First-principles data

Compound, System, Functional, Result
first intermediate in the aqueous cleavage of the Si-O bond of SiF3-OGa(OH)2(H2O) (a cluster model of a silicate of Ga) by acid hydrolysis with H3O⁺, "3 further explicit waters, etchant at 1 mol/L, associative path; at this point: adduct", ωB97M-V/SMD//B3LYP-D4, WBI of the Si–O bond to the leaving group 0.84; partial charge on the central Si from IAO population analysis 2.01 e; net atomic charge of the leaving O from IAO population analysis -1.03 e
IM2 in aqueous acid hydrolysis (H₃O⁺) of the Si–O bond of the SiO₂ model cluster Si(OH)F₂–OSiH₃, "2 further explicit waters, etchant at 1 mol/L, associative path; at this point: adduct", ωB97M-V/SMD//B3LYP-D4, WBI of the Si–O bond to the leaving group 0.44; partial charge on the central Si from IAO population analysis 2.01 e; net atomic charge of the leaving O from IAO population analysis -0.86 e
first intermediate in the aqueous cleavage of the Si-O bond of Si(NH2)3-OSiH3 (a cluster model of silicon oxynitride) by HF with H3PO4, "3 further explicit waters, etchant at 1 mol/L, its parts already together, associative path; at this point: adduct", ωB97M-V/SMD//B3LYP-D4, WBI of the Si–O bond to the leaving group 0.70; partial charge on the central Si from IAO population analysis 1.83 e; net atomic charge of the leaving O from IAO population analysis -1.01 e; Wiberg bond index (WBI) for the new Si-F bond 0.47
second transition state in the aqueous acid hydrolysis of the Si-O bond of Si(GeH₃)₃-OH (a cluster model of SiGe) by H₃O⁺, "3 further explicit waters, etchant at 1 mol/L, associative path; at this point: Si-O breaks and H transfer", ωB97M-V/SMD//B3LYP-D4, WBI of the Si–O bond to the leaving group 0.16; partial charge on the central Si from IAO population analysis 0.51 e; net atomic charge of the leaving O from IAO population analysis -0.76 e
the third intermediate in the aqueous cleavage of the Si-O bond of Si(NH2)2(OH)-OSiH3 (a cluster model of silicon oxynitride) by HF2⁻ with NH4⁺, "3 further explicit waters, etchant at 1 mol/L, its parts already together, associative path; at this point: adduct", ωB97M-V/SMD//B3LYP-D4, WBI of the Si–O bond to the leaving group 0.55; partial charge on the central Si from IAO population analysis 1.87 e; net atomic charge of the leaving O from IAO population analysis -1.02 e
second transition state in the aqueous acid hydrolysis of the Si-O bond of Si(OSiH₃)F₂-OSiH₃ (a cluster model of SiO₂) by H₃O⁺, "no further explicit waters, etchant at 1 mol/L, associative path; at this point: Si-O breaks and H transfer", ωB97M-V/SMD//B3LYP-D4, WBI of the Si–O bond to the leaving group 0.13; partial charge on the central Si from IAO population analysis 2.10 e; net atomic charge of the leaving O from IAO population analysis -0.87 e
first transition state in the aqueous cleavage of the Si-O bond of Si(OH)3-OH by water, "2 further explicit waters, in pure water, associative path; at this point: Si-O forms and 2 H transfers", ωB97M-V/SMD//B3LYP-D4, WBI of the Si–O bond to the leaving group 0.60; partial charge on the central Si from IAO population analysis 1.87 e; net atomic charge of the leaving O from IAO population analysis -0.86 e; Wiberg bond index of the forming Si–O bond 0.52
the second intermediate in the aqueous cleavage of the Si-O bond of SiF3-OSn(OH)3 (a cluster model of a silicate of Sn) by acid hydrolysis with H3O⁺, "3 further explicit waters, etchant at 1 mol/L, associative path; at this point: adduct", ωB97M-V/SMD//B3LYP-D4, WBI of the Si–O bond to the leaving group 0.48; partial charge on the central Si from IAO population analysis 2.03 e; net atomic charge of the leaving O from IAO population analysis -0.84 e